Computed values

compound; space group; functional; remark; formation energy referenced to the Im-3m phases of CrGa₄ and CrAl₄ [meV/atom]
Ga₂Al₂Cr; Fmmm; vdW-DF3-opt1; doubtful: the cell and its end members may not have kept one structure; -8.540